Simulation summary

r2SCAN+rVV10 run on C18H36N8O8S2 [No. 2] finished: elastic constant C45 = 15.7 GPa, elastic constant C46 = -15.7 GPa, elastic constant C56 = -6.4 GPa
DFT (r2SCAN) run on Ni3S8 [No. 148] finished: ΔEf = -0.30 eV/atom
DFT (r2SCAN) run on CuAgGeF6 [No. 163] finished: electric field gradient Vzz at Ge = 0.63 ×10²¹ V/m², ηQ(Ge) = 0.00, magnitude of the Ge quadrupole coupling constant = 3.00 MHz, highest Ge NQR frequency = 0.500 MHz, electric field gradient Vzz at F = 12.9 ×10²¹ V/m², ηQ(F) = 0.42
r2SCAN shifted to the HSE06 gap run on IrK3F8 [No. 139] finished: refractive index perpendicular to the c axis at 589 nm = 1.60, index of refraction for c-polarized light (589 nm) = 1.61
DFT (r2SCAN) run on W3ZrCs2O12 [No. 5] finished: effective electron mass in the b direction = 2.2 m_0, electron effective mass along a = 2.7 m_0, conduction-band effective mass normal to the (001) plane = 48 m_0
r2SCAN+U run on VSnCaF6 [No. 163] finished: electron DOS effective mass = 0.55 m_0, Nc at 300 K = 1e+19 cm^-3, spacing of the two lowest conduction bands in the spin channel of the CBM = 0.98 eV, spin splitting between the conduction band edges = 0.10 eV, mdh* = 22 m_0, effective density of states for holes at T = 300 K = 2.6e+21 cm^-3
DFT (r2SCAN) run on TlNp(SO4)2 [C2/m] finished: ΔEf = -1.94 eV/atom
DFT (r2SCAN) run on TlCuPSe3 [P21/c] finished: shortest P–Se bond length = 2.18 Å, shortest Cu–Se bond length = 2.32 Å, shortest Tl–Cu bond length = 3.27 Å